amorphous In-Ga oxide (In:Ga = 1:5), O atom (bonded to 1 In and 2 Ga at 1.86 to 2.15 Å), defect-free, quenched sample 7; DFT (r2SCAN) (remark: such values missed their lab check; a learned potential made the glass); C_Q (e²qQ/h) of ¹⁷O: 6.19 MHz; asymmetry parameter of the nuclear quadrupole interaction: 0.36
a-InGaO (In:Ga = 3:1), O atom (bonded to 3 In and 1 Ga; 2.92 Å from the defect) at an O vacancy (charge 0; the missing O was bonded to 3 In and 1 Ga; nearest metals Ga at 1.6 Å, In at 2.0 Å, In at 2.3 Å, In at 2.7 Å and Ga at 3.4 Å); DFT (r2SCAN) (remark: such values missed their lab check; a learned potential made the glass; it may ionize in a larger cell); C_Q (e²qQ/h) of ¹⁷O: 1.65 MHz; asymmetry parameter of the nuclear quadrupole interaction: 0.56